With SevenNet-0 (machine-learned potential), we obtain for La3ScS4 (Pm-3m) a G_VRH of 30.13 GPa, an E_Hill of 80.72 GPa, a largest normal-mode wavenumber at the simulation cell's Brillouin-zone center of 253.4 cm^-1, a mixing energy relative to ScS and LaS in the Fm-3m structure of 75.59 meV per atom, a νH of 0.340 and a polycrystalline P-wave velocity of 4.905 km/s.

Calculations on MoPtAl2 (P4/mmm) with PBEsol+DMFT yield a largest persistent d-electron local moment in the paramagnet of 0.424 Bohr magnetons, a max. d-shell μ_inst of 1.797 Bohr magnetons and a mass enhancement m*/m of 1.338.

With DFT-HSE06, we obtain for ZnAsS (No. 31) a density of states within about 0.2 eV of the Fermi energy of 0.266 states/eV per atom.

In experiments on PtS (P42/mmc), the density is 10.25 g/cm³. Calculations on PtS (No. 84) with DFT-r2SCAN yield a unit-cell edge length a of 6.450 angstrom, a lattice constant c of 6.616 angstrom, a theoretical density of 10.96 g/cm^3, an average nearest-neighbor distance ⟨dNN⟩ of 2.325 angstrom, a shortest S–neighbor distance in the first coordination shell of 2.315 angstrom and a d_max from S to its first coordination shell of 2.359 angstrom.